Simulation summary

r2SCAN+U predicts that RbFeMoF6 (I-4m2) has a density ρ of 4.08 g/cm³ and an E_compound − E_competing phases of 14 meV/atom.

r2SCAN meta-GGA predicts that potassium pyrocarbonate (Pmc2_1) has a density ρ of 2.29 g/cm³, an E_compound − E_competing phases of 8 meV/atom and a cohesive energy (E_coh) of 5.20 eV per atom.

DFT (PBE) gives sodium carbonate (C2/m) a density ρ of 2.44 g/cm³, an E_compound − E_competing phases of -225 meV/atom and a cohesive energy (E_coh) of 4.96 eV per atom. Experiment gives Na2CO3 (C2/m) a density of 2.533 g/cm³ and a cohesive energy of 4.8531 eV per atom (enthalpy of atomisation at 298 K).

r2SCAN meta-GGA predicts that AgYP2Se6 (P-31c) (NM calculation) has a density ρ of 4.52 g/cm³ and a cohesive energy (E_coh) of 3.57 eV per atom.

r2SCAN+U predicts that Bi2CoFeO6 (Cm) has a density ρ of 7.82 g/cm³ and an E_compound − E_competing phases of 29 meV/atom.

r2SCAN meta-GGA gives Hf2Ni3Si4 (Cmce) a density ρ of 8.98 g/cm³, a cohesive energy (E_coh) of 5.80 eV per atom and a DOS(E_F) of 0.333 per eV per atom.

r2SCAN+rVV10 predicts that CsNaCoI4 (Pnma) has a density ρ of 4.05 g/cm³, an E_compound − E_competing phases of 33 meV/atom and a cohesive energy (E_coh) of 2.84 eV per atom.

r2SCAN meta-GGA predicts that La2ReRuSi2 (P-4m2) has a density ρ of 7.83 g/cm³, an E_compound − E_competing phases of 71 meV/atom, a cohesive energy (E_coh) of 5.81 eV per atom and a DOS(E_F) of 0.90 per eV per atom.

r2SCAN meta-GGA predicts that ScZrNi2 (Amm2) has a density ρ of 6.42 g/cm³, an E_compound − E_competing phases of 15 meV/atom, a cohesive energy (E_coh) of 5.20 eV per atom and a DOS(E_F) of 0.62 per eV per atom.

r2SCAN+U+rVV10 gives MnAlF5 (Cmcm) a density ρ of 3.51 g/cm³ and an E_compound − E_competing phases of 16 meV/atom. As measured, MnAlF5 (Ama2) has a density of 3.52 g/cm³ (pycnometry).

r2SCAN+rVV10 gives CaMnNH (R-3m) a density ρ of 3.66 g/cm³ and a cohesive energy (E_coh) of 3.92 eV per atom.

r2SCAN meta-GGA predicts that Li3AlP2 (I-42d) has a density ρ of 1.89 g/cm³, an E_compound − E_competing phases of 8 meV/atom and a cohesive energy (E_coh) of 3.37 eV per atom. In the lab, Li3AlP2 (orthorhombic CaF2 superstructure, Ibca) shows a density of 1.9 g/cm³ (pycnometry).

r2SCAN meta-GGA gives iron palladium (Cmmm) a density ρ of 9.81 g/cm³, an E_compound − E_competing phases of 19 meV/atom, a cohesive energy (E_coh) of 4.48 eV per atom and a DOS(E_F) of 0.67 per eV per atom.

r2SCAN+U gives FeAsO4 (P3121) a density ρ of 3.66 g/cm³ and an E_compound − E_competing phases of 24 meV/atom. When FeAsO4 (monoclinic, P21/c) is measured, the density is 4.32 g/cm³ (single crystal, specific gravity).

r2SCAN+rVV10 predicts that Rb4BeP2 (R-3m) has a density ρ of 2.77 g/cm³, an E_compound − E_competing phases of -62 meV/atom and a cohesive energy (E_coh) of 2.53 eV per atom.

r2SCAN meta-GGA predicts that PbMnO(BO3) (Pnma) has a density ρ of 6.43 g/cm³, an E_compound − E_competing phases of -24 meV/atom and a cohesive energy (E_coh) of 5.46 eV per atom.

r2SCAN+rVV10 predicts that MoSI (F-43m) has a density ρ of 6.05 g/cm³, an E_compound − E_competing phases of -23 meV/atom and a cohesive energy (E_coh) of 4.25 eV per atom.

r2SCAN meta-GGA predicts that LiCaAgC4 (P1) has a density ρ of 3.12 g/cm³, an E_compound − E_competing phases of 387 meV/atom and a cohesive energy (E_coh) of 5.05 eV per atom.

r2SCAN+U predicts that LiCoF4 (Cc) has a density ρ of 3.73 g/cm³.

r2SCAN+rVV10 gives CoF3 (R-3c) a density ρ of 4.20 g/cm³ and a cohesive energy (E_coh) of 4.09 eV per atom. In the lab, it shows a density of 3.88 g/cm³ (hexagonal) and a cohesive energy of 3.77 eV per atom (heats of formation).

r2SCAN meta-GGA gives Eu2BN2Br (Pnnm) a density ρ of 5.64 g/cm³, an E_compound − E_competing phases of 61 meV/atom and a cohesive energy (E_coh) of 5.11 eV per atom.

r2SCAN meta-GGA predicts that Na4FeO3 (Pmmn) has a density ρ of 2.46 g/cm³ and a cohesive energy (E_coh) of 3.59 eV per atom. Measurements on Na4FeO3 (Cc) find a density of 2.75 g/cm³ (single crystal).

r2SCAN meta-GGA gives Rb2AuSn (Cmcm) a density ρ of 5.06 g/cm³, an E_compound − E_competing phases of 62 meV/atom, a cohesive energy (E_coh) of 2.34 eV per atom and a DOS(E_F) of 0.62 per eV per atom.

r2SCAN+rVV10 gives NH4SF3 (P1) a density ρ of 1.87 g/cm³, an E_compound − E_competing phases of 201 meV/atom and a cohesive energy (E_coh) of 3.24 eV per atom.

r2SCAN meta-GGA gives palladium diantimonide (Pnnm) a density ρ of 8.10 g/cm³, an E_compound − E_competing phases of -42 meV/atom, a cohesive energy (E_coh) of 3.41 eV per atom and a DOS(E_F) of 0.41 per eV per atom. Experiment gives PdSb2 (pyrite, Pa-3) a density of 8.625 g/cm³ (298 K).

r2SCAN meta-GGA predicts that CuMnSeI (I212121) has a density ρ of 5.10 g/cm³, an E_compound − E_competing phases of 90 meV/atom and a cohesive energy (E_coh) of 3.24 eV per atom.

r2SCAN+U predicts that gadolinium iron borate (R32) has a density ρ of 4.62 g/cm³ and an E_compound − E_competing phases of 10 meV/atom.

DFT (PBE) gives Sr3Ge2N2 (P2_1/m) a density ρ of 4.56 g/cm³, an E_compound − E_competing phases of -10 meV/atom, a cohesive energy (E_coh) of 3.92 eV per atom and a DOS(E_F) of 0.16 per eV per atom.

r2SCAN meta-GGA gives Zr6FeSb (P42/mnm) a density ρ of 7.09 g/cm³, a cohesive energy (E_coh) of 5.36 eV per atom and a DOS(E_F) of 0.764 per eV per atom.

r2SCAN meta-GGA predicts that Cu4V2O9 (P-1) has a density ρ of 4.18 g/cm³, an E_compound − E_competing phases of 93 meV/atom and a cohesive energy (E_coh) of 4.86 eV per atom.

r2SCAN meta-GGA predicts that InPaF6 (R-3m) has a density ρ of 5.11 g/cm³, an E_compound − E_competing phases of 87 meV/atom and a cohesive energy (E_coh) of 5.21 eV per atom.

r2SCAN+rVV10 gives Pt5Bi4Te2 (P-3m1) a density ρ of 13.37 g/cm³, an E_compound − E_competing phases of 39 meV/atom, a cohesive energy (E_coh) of 4.44 eV per atom and a DOS(E_F) of 0.47 per eV per atom.